Simulation summary

Q: What does TASK give for Al on Si's site with added H near the interface of nitrided SiO2 on 4H-SiC(11-20) (site 2.1 Å into 4H-SiC from slab interface 1) (remark: one site in one model; one charge is only metastable; its depth differs with its charge; the same calculation in HSE06 missed its lab check)?
A: The transition level above valence band of 4H-SiC (0/-2) is 3.27 eV.